Formula	Space group	System	Theory	Remark	Result
dimerized Si(100) slab (2×1 reconstruction, one terminal H per dimer atom)	-	band of the symmetric Ru-C stretch of CH bonded to two C and Ru (mixed with the motion of the slab's own bonds; one mode per cell) at the reacting site after the step Si-H* + Ru(EtCp)(dmpd) → Si-Ru(EtCp)* + Hdmpd (dmpd = 2,4-dimethylpentadienyl), 1.2 nm² surface cell	r2SCAN+rVV10	the product may have lower forms; less sure, as it couples to atoms that were held	relative contribution of the named vibration to the band 47 %
Mg-doped polar orthorhombic ZrO2 (Pca2₁) with Mg on 6.25% of cation sites and charge-compensating vacancies on 3.12% of O sites	-	polar-phase (001) in-plane lattice, ε_∥ = 0%, this phase in its lowest-energy epitaxial orientation, single quasirandom Zr30Mg2O62 supercell	r2SCAN+rVV10	the best-oriented polar phase is strongly distorted	effective coordination number of magnesium 5.4; mean bond length at Mg sites 2.077 Å; effective coordination number of zirconium 6.5; mean bond length at Zr sites 2.138 Å; effective coordination number of oxygen 3.4; mean bond length at O sites 2.137 Å
reaction Al(iPr-amd)I* → AlI* + iPr-amd* on Al-terminated NiAl(100)	-	iPr-amd: N,N'-diisopropylacetamidinate	optB88-vdW//rev-vdW-DF2	this method puts whole depositions too far uphill	reaction energy with each species adsorbed separately -0.36 eV
hydroxylated MgO(111), with 13.1 bridging OH per nm²	-	reaction O-H* + ZnEt2 → O-ZnEt* + C2H6 (first ligand exchange), 0.91 nm² cell	HSE06-D3(BJ)//r2SCAN+rVV10	not checked against measurements	E(pre-reaction complex) − E(surface) − E(gas-phase reactant) -0.90 eV; E(separated products) − E(separated reactants) -1.46 eV; reaction energy ΔE from non-interacting reactants to adsorbed products, desorption not included -1.80 eV; ΔE_des (gaseous product) 0.35 eV
HfO2(001) (monoclinic, fluorinated, bridging F: 7.6 nm⁻²)	-	surface Hf atom (bonded to 4 O and 2 F, and to N of the adsorbate; 0.9 Å below the adsorbate-free surface's top heavy atom) beside intact adsorbed SiMe2(NMe2)2, θ = 0.95 nm⁻²	r2SCAN ΔSCF on r2SCAN+rVV10 geometries	its lab check passed, but had no case like this; one of several forms of this termination; the surface is metastable, as it has a lower form; its calibration, in a metal, may not carry over; less sure for a transition metal in a compound	Hf 4f7/2 core-level binding energy (CLBE, from the surface's pre-adsorption vacuum level, aligned to one measured peak) 22.65 eV
wurtzite ZnO	P63mc	P on O's site, neutral, 1 unpaired electron	r2SCAN + T-matrix	not checked against measurements; leaves out scattering by the defect's spin or reorientation; the change in the bonds probably reaches beyond the atoms calculated	f_res,min from the phonon scattering phase shifts, sharp or broad resonance 2.3 THz
V substituting for Zr in amorphous Ru50Zr50	-	mean of the per-site values	r2SCAN	a learned potential made the glass	Bader effective charge of V, positive for electron loss 0.90 e; QTAIM atomic volume of V 12.1 Å3; local moment on the V atom 0.2 μB; nearest-neighbor distance of V 2.26 Å
4H-SiC	P63mc	Mg on Si's site next to P on C's site, 4H polytype, charge +1, spin 1, on the quasi-cubic site of C and the quasi-cubic site of Si, about Cs symmetry, nucleus: Si with 4 C at 1.86 to 1.92 Å, 1.89 Å from the atom with the most spin, mean of 2 alike	PBEsol on HSE06 geometries	-	Voronoi spin population of the atom 0.013 electrons
near-interface V_C at Al2O3/4H-SiC(0001)	-	Si-coordinated site (CN = 4) in 4H-SiC, d = 1.4 Å from interface 1, (0001) Si face in contact with Al2O3	HSE06	one site in one model; this method missed its lab check; includes rebonding	mass-weighted atomic displacement on charge capture or emission, ΔQ (0/-2) 5.8 amu^½ Å
amorphous phase of AlN	-	reaction Al-N + H2S → Al-SH + H-N of one molecule with one Al-N bond, at one 1.84 Å bond chosen for a low-lying TS, where the attacked Al has 4 N neighbors and the leaving N has 4 Al, at 87°, 119° and 125° to the bond	r2SCAN+rVV10	this method missed its lab check on reaction energies; a learned potential made the glass; other bonds change too; the search is unsure in glasses with a metal; the attacked bond doesn't fully break	reaction energy relative to the gas-phase molecule and the pristine glass (negative = exothermic) 0.58 eV
hydroxylated hexagonal La2O3(0001), with 10.0 OH per nm²	-	reaction OH* + H2O2 → OOH* + H2O (surface group's replacement), 1.20 nm² cell	transition-state theory on rev-vdW-DF2//r2SCAN+rVV10	not checked against measurements; a higher saddle may lie on the way; the barrier may be largely the molecule's release from another site; the product isn't quite the equation's; the products lie above the transition state	log10 k (s⁻¹) for barrier crossing from the adsorbed state, 100 °C 7.9; log10 k (s⁻¹) for barrier crossing from the adsorbed state, 200 °C 9.0; log10 k (s⁻¹) for barrier crossing from the adsorbed state, 300 °C 9.7; log10 k (s⁻¹) for barrier crossing from the adsorbed state, 400 °C 10.2
HCl-modified a-InGaZnO4 (6.0 HCl per nm² added to the bare surface)	-	recoil ejection of GaCl from the surface, kick along the outward normal to the group GaCl as a whole with ligands that it shared with its neighbours, which has 4 Ga-O and 1 Cl-Zn bonds to the surface and whose Ga lies 3.52 Å below the highest atom, 1.16 nm² cell at 0 K, one trajectory after a recoil of 14.28 eV, the departing fragment being the kicked atoms with any ligands that hung on them, less any that have broken away	r2SCAN molecular dynamics	may be off, as the trajectory didn't conserve energy well; a learned potential made the glass	F_restore on the departing fragment, t = 106.3 fs 1.04 eV/Å; F_restore on the departing fragment, t = 133.3 fs 2.36 eV/Å; F_restore on the departing fragment, t = 167.8 fs -1.80 eV/Å; F_restore on the departing fragment, t = 202.3 fs 1.32 eV/Å; F_restore on the departing fragment, t = 248.8 fs 1.32 eV/Å
Hf_Ta in a-Ni50Ta50	-	mean of the per-site values	r2SCAN	a learned potential made the glass	Bader effective charge of Hf, positive for electron loss 1.19 e; QTAIM atomic volume of Hf 13.7 Å3; local moment on the Hf atom 0 μB; nearest-neighbor distance of Hf 2.51 Å
clean β-Mo2N(001) slab	-	ordered monolayer of the carboxylic acid C5H10O2 (R-COOH → RCOO* + ½ H2, R = butyl), surface density 5.54 molecules per nm², 1 in each cell	rev-vdW-DF2	not checked against measurements; r2SCAN+rVV10's magnetism here may be an artefact	work function of the unfunctionalized surface 4.14 eV
a-InGaZnO (In:Ga:Zn = 1:1:2)	-	Zn atom (bonded to 4 O; 3.82 Å from the defect) at an O vacancy (charge +2; the missing O was bonded to 1 In and 2 Ga; nearest metals Ga at 1.8 Å, In at 2.4 Å, Ga at 2.7 Å, Ga at 3.2 Å and In at 3.6 Å)	HSE06 on r2SCAN geometries	such values missed their lab check; a learned potential made the glass	⁶⁷Zn quadrupolar coupling constant C_Q 19.0 MHz
the gas-phase ligand exchange SiHCl3 + Si(CH3)3(N(CH3)2) → SiHCl2N(CH3)2 + SiCl(CH3)3	-	-	r2SCAN-D4//ωB97X-D3(BJ)	not checked against measurements	enthalpy of reaction at 298 K -41.4 kJ/mol